Calculations on ScSe3Y [No. 62] with HSE06, on the structure from r²SCAN+rVV10, of the electrons alone, at long wavelengths yield a birefringence in HSE06 of 0.091 and a refractive index in HSE06 of 2.817.
With AMSET (on r²SCAN's bands), we obtain for half-Heusler RhScTe a mobility of electrons in the photodiode of 174.4 cm²/(V s) and a mobility of holes in the photodiode of 270.2 cm²/(V s).
Calculations on Ba2Se4Th [No. 55] (temperature: 300, mass of: Se, mass: 127.6) with Boltzmann equation in r²SCAN+rVV10, with Se's mass set to 127.6 yield a share of the lattice thermal conductivity that is tunnelling between modes at 300 K by the Boltzmann equation in r2SCAN, with one element's mass changed of 5.42 %, a share of the heat-carrying phonons' scattering that is by four-phonon collisions at 300 K by the Boltzmann equation in r2SCAN, with one element's mass changed of 9.0 %, a free path beyond which half of the heat is carried at 300 K by the Boltzmann equation in r2SCAN, with one element's mass changed of 18.2 nm, a lattice thermal conductivity along a at 300 K by the Boltzmann equation in r2SCAN, with one element's mass changed of 1.97 W/(m K), a lattice thermal conductivity along b at 300 K by the Boltzmann equation in r2SCAN, with one element's mass changed of 1.50 W/(m K) and a lattice thermal conductivity along c at 300 K by the Boltzmann equation in r2SCAN, with one element's mass changed of 3.29 W/(m K).
Calculations on Ca3Cu2O5 [Immm] with r²SCAN+U yield a free path beyond which half of the heat is carried at 300 K by the Boltzmann equation in r2SCAN+U of 10.5 nm and a share of the heat-carrying phonons' scattering that is by four-phonon collisions at 300 K by the Boltzmann equation in r2SCAN+U of 11.4 %.